DFT results

RPBE on r2SCAN+rVV10 geometries gives a shorted capacitor of polar (Pca21) HfO2 (001) between Ti-ended TiN(111) electrodes (8 cation planes thick, rock-salt TiN strained to fit the film, abrupt single-domain model, polarization counted from cubic fluorite, with 1/2 F added for each outermost cation at its top interface, polarized toward the top interface) (remark: not checked against measurements; includes any change in the interface's reconstruction) an energy change from the stoichiometric interface (relative to F2 at 0 K, uncorrected) of -4.23 eV per F added.